Calculated properties

DFT-r2SCAN predicts that LiC3 (space group P6/mmm) has a volumetric mass density of 2.41 g/cm³, a formation energy ΔE_cp relative to the most competing phases of 84 meV atom⁻¹, an E_coh of 6.06 eV per atom and a total DOS at the Fermi energy of 0.11 per eV per atom.
DFT-r2SCAN gives rhombohedral In2Cd3Te6 (space group R3) a volumetric mass density of 5.54 g/cm³, a formation energy ΔE_cp relative to the most competing phases of 18 meV atom⁻¹ and an E_coh of 2.48 eV per atom.
r2SCAN+rVV10 gives CrMoO6 (space group C2) a volumetric mass density of 3.99 g/cm³ and an E_coh of 5.14 eV per atom.
Measurements on AlCaSiN3 (Cmc21) find a density of 3.26 g/cm³ (Eu2+-activated phosphor). DFT-r2SCAN predicts that monoclinic AlCaSiN3 (space group Cm) has a volumetric mass density of 3.25 g/cm³ and an E_coh of 5.61 eV per atom.
DFT-r2SCAN predicts that AlP2 (space group Pa-3) has a volumetric mass density of 2.80 g/cm³, a formation energy ΔE_cp relative to the most competing phases of 235 meV atom⁻¹, an E_coh of 3.72 eV per atom and a total DOS at the Fermi energy of 0.46 per eV per atom.
DFT-r2SCAN gives monoclinic K2NbO4H (space group P21) a volumetric mass density of 3.70 g/cm³, a formation energy ΔE_cp relative to the most competing phases of -11 meV atom⁻¹ and an E_coh of 5.01 eV per atom.
DFT-r2SCAN predicts that orthorhombic FeZrP (space group Pnma) (no spin) has a volumetric mass density of 7.14 g/cm³, an E_coh of 5.54 eV per atom and a total DOS at the Fermi energy of 0.735 per eV per atom.
DFT-r2SCAN gives rhombohedral TiMg3N3F (space group R3m) a volumetric mass density of 3.81 g/cm³, a formation energy ΔE_cp relative to the most competing phases of 46 meV atom⁻¹ and an E_coh of 4.88 eV per atom.
DFT-r2SCAN predicts that trigonal Al3La6LiSe14 (space group P3) has a volumetric mass density of 5.40 g/cm³, a formation energy ΔE_cp relative to the most competing phases of -2 meV atom⁻¹ and an E_coh of 4.88 eV per atom.
DFT-r2SCAN predicts that hexagonal NbSnSe2 (space group P-6m2) has a volumetric mass density of 6.46 g/cm³, a formation energy ΔE_cp relative to the most competing phases of 24 meV atom⁻¹, an E_coh of 4.44 eV per atom and a total DOS at the Fermi energy of 0.31 per eV per atom.
DFT-PBEsol gives tetragonal ThPbSe (space group P4/nmm) a volumetric mass density of 10.79 g/cm³ and a total DOS at the Fermi energy of 0.36 per eV per atom.
DFT-r2SCAN predicts that tetragonal ZnLa2BaO5 (space group I4/mcm) has a volumetric mass density of 6.74 g/cm³, a formation energy ΔE_cp relative to the most competing phases of -18 meV atom⁻¹ and an E_coh of 5.91 eV per atom.
DFT-r2SCAN predicts that Ca2Rh3Sb (space group R-3m) has a volumetric mass density of 7.43 g/cm³, an E_coh of 4.53 eV per atom and a total DOS at the Fermi energy of 0.52 per eV per atom.
r2SCAN+rVV10 predicts that Ba2CdZnS4 (space group Cm) has a volumetric mass density of 4.67 g/cm³, a formation energy ΔE_cp relative to the most competing phases of 42 meV atom⁻¹ and an E_coh of 4.12 eV per atom.
r2SCAN+D4 gives IrTe6Cl3 (space group R-3c) a volumetric mass density of 6.00 g/cm³ and a formation energy ΔE_cp relative to the most competing phases of -19 meV atom⁻¹.
DFT-r2SCAN gives double perovskite BiLaSr2O6 a volumetric mass density of 6.47 g/cm³, a formation energy ΔE_cp relative to the most competing phases of -16 meV atom⁻¹ and an E_coh of 5.28 eV per atom.